Calculated properties

hybrid DFT (HSE06) gives a W dopant on an In site in bixbyite In2O3 (in its lowest form at each charge) (remark: not checked against measurements) a lowest principal value of the elastic dipole tensor for q = +3, E_F = E_VBM (positive = expansive) of 0.7 eV, a P_2 (principal elastic dipole components ordered P_1 ≤ P_2 ≤ P_3, positive = expansive), q = +3, E_F = E_VBM of 1.4 eV and a maximum principal elastic dipole, charge +3, E_F − E_VBM = 0 (positive for expansion) of 1.6 eV.
hybrid DFT (HSE06) predicts that a Cr interstitial defect in β-Si3N4 (in the lowest form on its migration path) (remark: the supercell may bias an open shell's anisotropy; not checked against measurements) has a lowest principal value of the elastic dipole tensor for q = +2, E_F = E_VBM (positive = expansive) of 0.3 eV, a P_2 (principal elastic dipole components ordered P_1 ≤ P_2 ≤ P_3, positive = expansive), q = +2, E_F = E_VBM of 0.8 eV and a maximum principal elastic dipole, charge +2, E_F − E_VBM = 0 (positive for expansion) of 9.9 eV.
hybrid DFT (HSE06) gives a H interstitial defect neighboring P on a lattice site in α-Ge (in its lowest form at each charge) a minimum principal component of the elastic dipole tensor for q = 0 (positive = expansive) of -0.8 eV, a P_2 (q = 0), elastic dipole tensor eigenvalue with P_1 ≤ P_2 ≤ P_3 (positive for expansion) of -0.8 eV and a largest eigenvalue of the defect force-dipole tensor at charge 0 (positive when the defect expands the lattice) of 4.3 eV.
hybrid DFT (HSE06) gives interstitial O in wurtzite AlN (P63mc) (in its lowest form at each charge) (remark: not checked against measurements) a lowest principal value of the elastic dipole tensor for q = -2, E_F = E_VBM (positive = expansive) of 3.1 eV, a P_2 (principal elastic dipole components ordered P_1 ≤ P_2 ≤ P_3, positive = expansive), q = -2, E_F = E_VBM of 20.8 eV and a maximum principal elastic dipole, charge -2, E_F − E_VBM = 0 (positive for expansion) of 20.8 eV.
DFT-PBEsol gives interstitial Mn in monoclinic ZrO2 (P21/c) (in the lowest form on its migration path) (remark: a rival form or path lies close; the supercell may bias an open shell's anisotropy; not checked against measurements) a lowest principal value of the elastic dipole tensor for q = +3, E_F = E_VBM (positive = expansive) of -0.5 eV, a P_2 (principal elastic dipole components ordered P_1 ≤ P_2 ≤ P_3, positive = expansive), q = +3, E_F = E_VBM of 9.4 eV and a maximum principal elastic dipole, charge +3, E_F − E_VBM = 0 (positive for expansion) of 16.8 eV.
DD-r2SCAN gives a missing Ga atom neighboring a F dopant on an O site in β-Ga2O3 (in its lowest form at each charge) (remark: the supercell may bias an open shell's anisotropy; not checked against measurements) a lowest principal value of the elastic dipole tensor for q = -1, E_F = E_VBM (positive = expansive) of -12.6 eV, a P_2 (principal elastic dipole components ordered P_1 ≤ P_2 ≤ P_3, positive = expansive), q = -1, E_F = E_VBM of -3.6 eV and a maximum principal elastic dipole, charge -1, E_F − E_VBM = 0 (positive for expansion) of 3.1 eV.
HSEsol gives a Si vacancy neighboring As on a lattice site in diamond cubic Si (Fd-3m) (in its lowest form at each charge) (remark: the spin is unsure) a lowest principal value of the elastic dipole tensor for q = -1, E_F = E_VBM (positive = expansive) of -29.8 eV, a P_2 (principal elastic dipole components ordered P_1 ≤ P_2 ≤ P_3, positive = expansive), q = -1, E_F = E_VBM of -10.3 eV and a maximum principal elastic dipole, charge -1, E_F − E_VBM = 0 (positive for expansion) of -4.8 eV.
DFT (r2SCAN) gives a Sn dopant on an As site in zinc-blende GaAs (in its lowest form at each charge) a minimum principal component of the elastic dipole tensor for q = 0 (positive = expansive) of 1.5 eV, a P_2 (q = 0), elastic dipole tensor eigenvalue with P_1 ≤ P_2 ≤ P_3 (positive for expansion) of 7.8 eV and a largest eigenvalue of the defect force-dipole tensor at charge 0 (positive when the defect expands the lattice) of 7.8 eV.